Compound, Case, Method, Remark, Adsorption energy (negative if bound) [eV], Change in adsorption energy from the clean surface (positive if weaker) [eV]
CH3CH2I(ads) on CH2CHCH2-precovered Ru(0001) with a CH2CHCH2 areal density of 2.9 × 10^14 cm⁻², 1.02 nm² cell, r2SCAN+rVV10//rev-vdW-DF2, the same calculation in rev-vdW-DF2 missed its lab check on clean surfaces, -1.33, 0.31